DFT-r2SCAN run on Au2Nb3 [I4/mmm], -0.5% equibiaxial strain in (001) finished: strain perpendicular to the (001) plane = 0.496 %
DFT-PBEsol run on CoV2 [I4/mcm] finished: volume = 12.2 A^3/atom
r2SCAN+D3(BJ) run on 1T-NbS2 [P-3m1], at 1.5 GPa finished: relative change in volume ΔV/V_0 = -3.240 %
DFT-r2SCAN run on Ir4Fe11Mn [Pm-3m] finished: volume = 12.9 A^3/atom
SevenNet-0 (machine-learned potential) run on ScY4LaO9 [Cm] finished: E_f = -3.48 eV/atom
MN15 run on Cr2S3Se [P3m1] finished: computed band gap E_g = 2.08 eV
PET-OMat-S (machine-learned potential) run on Pb3Sn3S2Te4 [Pm], -1% strain applied along the [100] axis finished: strain-induced change in total energy = 0.288 meV per atom, uniaxial stress (+ tensile, − compressive) = -0.292 GPa
DFT (LDA) run on ordered Si0.5Ge2.5N4 [Pm], applied [001]–[010] shear of +1.8% (remark: doubtful) finished: hole effective mass (harmonic mean over directions) = 6.264 m_e
SevenNet-0+D3(BJ) (machine-learned potential) run on Ca5N2SeS [Cm] (remark: without LO-TO splitting) finished: highest optical phonon frequency at Γ = 408 cm⁻¹
DFT-HSE06 run on Na3BrI2 [Imm2] finished: computed band gap E_g = 4.68 eV
PET-MAD-S 1.6 (machine-learned potential) run on AlAg2NaBr6 [Fm-3m] finished: E_f = -0.83 eV/atom
DFT-HSE06 run on NiAg2Mn2O6 [R3] finished: computed band gap E_g = 2.93 eV
DFT-PBEsol run on Cu3Ni2Pt [Amm2], applied [001]–[100] shear of +3.38% finished: DOS near E_F (about ±0.2 eV) = 0.710 states/eV per atom, strain-induced change in total energy = 1.779 meV per atom, shear stress = 1.395 GPa
rVV10 run on C4H24Cl2N8NiO8Te4 [P-1] finished: bulk modulus K = 17 GPa
DFT (LDA) run on HfSe2 [R-3m] finished: volume = 24.2 A^3/atom
SevenNet-l3i5 (machine-learned potential) run on Pb3WS4Se4 [R3m] (remark: doubtful: it relaxed to a cell whose proportions differ from the given one's by over 8%) finished: volume = 30.6 A^3/atom